Calculated properties

With ωB97M-V/SMD//B3LYP-D4, we obtain for the first transition state in the aqueous cleavage of the B-O bond of B(OH)2-OPO(OH)2 (a cluster model of borophosphosilicate glass) by H3PO4 (3 further explicit waters, etchant at 1 mol/L, associative path; at this point: B-O forms and 2 H transfers) a Wiberg bond index (WBI) for the B-O bond to the departing group of 0.84, a q_IAO(central B) of 0.92 e, an IAO partial charge of the leaving oxygen atom of -0.83 e and a WBI of the forming B–O bond of 0.30. With LAK on r2SCAN geometries, we obtain for a Ga atom (bonded to 4 O; to 5 O without the defect; 2.00 Å from the defect) at an O vacancy (charge +2; the missing O was bonded to 1 In, 1 Ga and 1 Zn; nearest metals Zn at 1.8 Å, Ga at 2.0 Å, In at 2.6 Å, In at 3.3 Å and In at 3.4 Å) in amorphous In-Ga-Zn-O (In:Ga:Zn = 3:1:2) (remark: such values missed their lab check; a learned potential made the glass; the structure isn't a minimum in HSE06) a quadrupole interaction constant C_Q of the ⁷¹Ga nucleus of 19.9 MHz. Calculations on the S_{C}–Al_{C} pair in diamond (C) (lowest-energy structure taken separately for each charge) with DD-r2SCAN yield an algebraically smallest eigenvalue of Pij, the elastic dipole tensor, in the 0 charge state (positive if the crystal expands) of 36.2 eV, an intermediate principal elastic dipole component, charge 0 (sign convention: positive = expansive) of 45.8 eV and a largest principal value of the elastic dipole tensor in charge state 0 (positive for lattice expansion) of 77.2 eV. Calculations on a single N2 molecule on a pristine free-standing InSe monolayer (at the vdW adsorption minimum) with HSE06-D3(BJ) on r2SCAN+rVV10 geometries yield a calculated E_LUMO − E_HOMO at Γ (64 sheet atoms per periodic cell) of 2.51 eV. Calculations on a Ga atom (bonded to 3 N at 1.91 to 1.93 Å and 1 O at 2.03 Å; bonded to the added O; 1.0 Å into the GaN from the interface at the Ga face (0001) of GaN) at an N vacancy with added O (charge +1; 1.6 Å into the GaN from the interface at the Ga face (0001) of GaN) in a stack of pseudomorphic Al0.25Ga0.75N on GaN(0001) with HSE06 ΔSCF (remark: atoms' shifts narrowly missed their lab check; one small model of the interface; the alloy is an ordered stand-in) yield a XPS binding-energy shift of Ga 2p from the same atom's defect-free value of 0.93 eV. With HSE06, we obtain for an O vacancy with added F near the interface of Al-doped HfO2/SiO2 on Si(001) (0.5 Å into the amorphous SiO2 from interface 2, the first interface of SiO2 with HfO2) (remark: one site in one model; this method missed its lab check) an A_iso(29Si) of the atom with the highest spin population, q = 0 of -1269.6 MHz. Calculations on the point defect Sr_{Be} in wurtzite BeO in P6_3mc, No. 186 with r2SCAN with HSE06 band edges + a polaron self-interaction correction (remark: the carriers may be the host's own) yield a zero-phonon line (ZPL) for electron capture at q = +1 of 8.06 eV, a lattice reorganization energy λ (e⁻ capture, initial q = +1) of 1.18 eV, an avg. phonon energy (e⁻ capture at q = +1) of 107 meV, a lower bound on the Huang–Rhys factor S for electron capture in charge state +1 of 11.0, a configuration-coordinate crossing-point barrier for electron capture by the +1 charge state of 10.03 eV and an emission FWHM at room temperature for electron capture in charge state +1 of 0.85 eV. With HISS, we obtain for a vacant As site close to the coherent, pseudomorphic Al0.25Ga0.75As/GaAs(001) interface (2.1 Å into the Al0.25Ga0.75As from interface 1, at a site bonded to 1 Al + 3 Ga, Fermi level at the VBM of GaAs, against grey As) (remark: one site in one model; not converged with the cell's size; not checked against measurements) a formation energy of the defect with charge q = -1 of 5.29 eV, a formation energy of the defect with charge q = -2 of 6.71 eV and a formation energy of the defect with charge q = -3 of 8.00 eV. Calculations on a C atom (bonded to H and 2 C, and to Rh of the surface; one of 4 alike) of intact adsorbed benzotriazole on clean Rh(111) (at a coverage of 1.01/nm²) with r2SCAN ΔSCF on r2SCAN+rVV10 geometries (remark: not checked against measurements) yield a core-level C 1s binding-energy shift (relative to C bonded to H and 2 C in gaseous benzotriazole, a mean over 4 such atoms, after adding the adsorbate-free surface's work function) of -1.14 eV, an initial-state part of the C 1s shift (relative to C bonded to H and 2 C in gaseous benzotriazole, a mean over 4 such atoms, after adding the adsorbate-free surface's work function) of 1.58 eV and a final-state (screening) part of the C 1s shift (relative to C bonded to H and 2 C in gaseous benzotriazole, a mean over 4 such atoms, after adding the adsorbate-free surface's work function) of -2.72 eV. With r2SCAN-D4/SMD//B3LYP-D4, we obtain for the aqueous cleavage of the Si-Si bond of Si(OH)F-Si on an edge of a ten-atom cage cut from silicon and capped with H, as on a (100) face (a cluster model of silicon) by HF with H3O⁺ (3 further explicit waters, etchant at 1 mol/L, its parts already together, a second alternative to the lowest path found, associative path) (remark: this method missed its lab check) a largest free energy barrier at 25 °C measured from the reactants or any preceding minimum of 91.1 kJ/mol. Calculations on an O atom (bonded to 1 In, 2 Ga and 1 Zn; to 1 In and 2 Ga without the defect; 3.66 Å from the defect) at an O vacancy (charge +2; the missing O was bonded to 2 Ga and 2 Zn; nearest metals Ga at 2.1 Å, Zn at 2.2 Å, Zn at 2.5 Å, Ga at 2.6 Å and Ga at 3.4 Å) in amorphous In-Ga-Zn-O (In:Ga:Zn = 1:2:1) with LAK on r2SCAN geometries (remark: such values missed their lab check; a learned potential made the glass) yield a C_Q(¹⁷O) of -2.29 MHz. Calculations on the transfer of the cyclic ligand from Ni(cyclo[C(CHCH3)CHCHCHCH])* to the Al-terminated NiAl(100) surface, leaving a bare Ni adatom with rev-vdW-DF2 (remark: this method missed its lab check; the saddle is mainly another motion than the bond's breaking) yield a reaction barrier measured from the adsorbed reactant of 0.61 eV. With HISS, we obtain for V_Si close to the interface of Si grown pseudomorphically on Si0.75Ge0.25(001) (2.0 Å into the Si from interface 1, at a site bonded to 4 Si, Fermi level at the VBM of Si0.75Ge0.25, against Si) (remark: one site in one model; not checked against measurements) a formation energy of the defect with charge q = -2 of 6.50 eV. Calculations on the product complex of the gas-phase ligand exchange WH2(O)F2 + BH3 → WH3(O)F + BH2F (singlet) with r2SCAN-D4//ωB97X-D3(BJ) (ωB97X-V for some structures) (remark: not checked against measurements) yield a H − H(separated reactants) at 298 K of -115.9 kJ/mol. With PBEsol on HSE06 geometries, we obtain for the point defect Re_{Ga} in Ga1 N1 (charge +2, spin 1, about C3v symmetry, nucleus: Ga with 4 N at 1.92 to 2.02 Å, 3.25 Å from the atom with the most spin, mean of 6 alike) a ⁶⁹Ga quadrupole coupling constant of 27.5 MHz and a net spin within the atom's Voronoi cell of 0.017 electrons. With HSE06, we obtain for Ga on Si's site next to Sc on Si's site in 4H-SiC in P63mc (4H polytype, charge -1, spin 1/2, on the hexagonal site of Si and the quasi-cubic site of Si, about Cs symmetry, nucleus: Si with 4 C at 1.83 to 1.88 Å, 1.83 Å from the atom with the most spin, mean of 2 alike) (remark: the isotropic part lacks core polarization) a ²⁹Si HFC Axx (principal value of smallest magnitude) of 27.7 MHz, a ²⁹Si A-tensor principal component of second-largest magnitude of 28.0 MHz and a largest-magnitude principal component of A(²⁹Si) of 29.4 MHz. Calculations on perovskite BaTiO3:Sc,Nb (1 Sc_Ti + 1 Nb_Ti per 8 f.u.) (most stable arrangement identified, unstressed, Cm (No. 8), pseudo-cubic frame a ≤ b ≤ c, mechanically clamped monodomain at 0 K) with PBEsol (remark: the same calculation in r2SCAN+rVV10 missed its lab check; the cell is polar, so this may be a frozen ferroelectric's response) yield a mean static relative permittivity of 65.6, a static dielectric constant ε0 in the a direction of 81.4, a b-axis static k value of 81.4 and a static dielectric constant along c of 34.0. Calculations on the etch step *PH + HCl(g) → Cl (on 2 In) + *PH-H (HCl splitting its H-Cl bond) on (2×2) InP(100) capped by P dimers, one H per dimer (1.39 nm² surface cell) with HSE06-D3(BJ)//r2SCAN+rVV10 (remark: not checked against measurements) yield an intrinsic activation energy (relative to the adsorbed reactant) of 0.74 eV, a transition-state energy relative to the separated reactants of 0.30 eV and a reverse activation energy of 1.24 eV. Calculations on the Y_{Zr}–Ge_{Zr} pair in monoclinic ZrO2 (charge -1, atom: Ge with 6 O at 1.85 to 2.11 Å, part of the defect) with PBEsol ΔSCF on r2SCAN geometries (remark: such values missed their lab check) yield a Ge 2p core-level binding energy shift relative to substitutional Ge on the Zr site in charge state 0 of -0.23 eV. Calculations on gaseous Ga(CH3)(OH)2 with ωB97X-D3(BJ) yield a μ_tot of 2.34 D. Calculations on an O atom (bonded to 3 Ga; 4.00 Å from the defect) at interstitial H (charge -1; as a hydroxyl; nearest metals Ga at 2.4 Å, Ga at 2.4 Å, Ga at 2.7 Å, Zn at 2.8 Å and Ga at 3.1 Å) in amorphous Ga-Zn-O with Ga:Zn = 2:1 with LAK on r2SCAN geometries (remark: such values missed their lab check; a learned potential made the glass; metals trap two of the electrons; includes a lasting rearrangement of the glass) yield a C_Q(¹⁷O) of 5.54 MHz. Calculations on Y diffusion via vacancies in C1 Zr1 in Fm-3m, No. 225 (Zr sublattice, paired with V_Zr, rich limits at the elemental references or the onset of spontaneous vacancy formation, other compounds not considered) with PBEsol on r2SCAN geometries (remark: the same calculation in r2SCAN missed its lab check; a lower path may be missing; diffusion in real samples may be far faster) yield an activation energy of diffusion with equilibrium vacancies, Zr-rich of 11.73 eV and an activation energy of diffusion with equilibrium vacancies, C-rich of 10.76 eV. Calculations on (CH3)3CNH2 adsorbed on Ir(111) precovered with 7.8 NH per nm² (1.03 nm² cell) with rev-vdW-DF2 (remark: this method missed its lab check on clean surfaces; the layer has a lower arrangement that the search missed) yield an Ead (negative = bound) of -0.63 eV. Calculations on the surface reaction HCOOH_ads → HCOO_ads + H_ads on Ru(0001) with 2.9 × 10¹⁴ cm⁻² of preadsorbed CH2CHCH2 (surface cell area 1.02 nm²) with rev-vdW-DF2 (remark: this method missed its lab check on clean surfaces' barriers) yield a reaction barrier measured from the adsorbed reactant of 0.10 eV, a reverse activation energy relative to the separately adsorbed products of 1.36 eV and a ΔEa,app (covered − clean), with gas-phase reference states of -0.17 eV.